Formula & Space group & Theory & Remark & Excess enthalpy over a mechanical mixture of Pm Ga$_{3}$AlN$_{3}$As and Pm B$_{3}$AlN$_{3}$As [meV/atom] \\
\hline
Ga$_{2}$BAlN$_{3}$As & Pm & r2SCAN-L & doubtful: the cell and its end members may not have kept one structure & -94.57 \\